DFT results

## La3Pt2Cu4(110) surface [No. 12], film thickness 7.9 Å
hybrid DFT (HSE06) results
calculated band gap: 0.0 eV

## In3Ga5P8 [No. 8], neutral point defect Ga_i, 48 atoms per supercell, pure elements as reference
PET-OMat-S (machine-learned potential) results
E_f: 2.4 eV

## MgNiO3 [No. 62]
DFT-PBEsol results
remark: without LO-TO splitting
highest Γ-point phonon frequency: 634 cm⁻¹

## μ-phase Ta7Ni6(10-11) surface, film thickness 4.2 Å
EAM (force field) results
surface energy σ: 2.2 J/m^2

## AuCu4 [C2/m]
DFT-PBEsol results
remark: doubtful: it relaxed to a cell whose proportions differ from the given one's by over 8%
N(E) within ~0.4 eV of EF: 0.290 states/eV per atom

## W6Mo(100) surface [No. 139], film thickness 4.7 Å
DFT-PBEsol results
calculated band gap: 0.0 eV

## MgHf2Ni9 [No. 123], point defect Zr_Hf, 1 in every 8 substituted
DFT-PBEsol results
a: 3.664 Å
unit-cell edge length c: 10.89 Å
doped-site bond distance d_avg, averaged over the 12 nearest neighbours: 2.601 Å
per-atom volume change ΔV/V0: 0.128 %

## TiIrO4 [No. 31], neutral point defect Ti_Ir, cell size N_atoms = 48
DFT (r2SCAN) results
N(E) within ~0.4 eV of EF: 0.270 states/eV per atom